Computed values

| Crystal | Symmetry | Theory | Remark | Average DOS within approximately ±0.4 eV of the Fermi level [states/eV per atom] |
|---|---|---|---|---|
| Al₅Ba₅Si | P6̄m2 | r2SCAN | doubtful | 0.393 |